DFT results

At the PW91 level, the RuCo (001) surface (space group P2/m) (6.4 Å slab) shows a work function of 4.8 eV.
At the DFT (PBE) level, a substitutional germanium impurity at the aluminum site (Ge_Al) (site 1 of 2) in GaAl2BSb4 (space group P3m1) (substituted fraction x = 1/8) (remark: doubtful: it includes the strain energy of another functional's geometry) shows a substitution energy of 1.0 eV.
At the r2SCAN+D3(BJ) level, a substitutional cadmium impurity at the gallium site (Cd_Ga) (next to 4 Sb) in In2Ga2AsSb3 (space group P1) (substituted fraction x = 1/8) (remark: doubtful: it includes the strain energy of another functional's geometry) shows a substitution energy of 0.7 eV.
At the MS2 level, SiS2-type beryllium chloride shows a calculated widest gap near the Fermi level of 7.088 eV and a calculated gap between filled and empty levels of 7.088 eV.